formula	space group	theory	remark	excess enthalpy over a mechanical mixture of Cmmm Ca2SiSe4 and Cmmm Ca2SiTe4 [meV/atom]
orthorhombic Ca2SiTeSe3	Amm2	DFT-HSE06	doubtful: it includes the strain energy of another functional's geometry	-15.23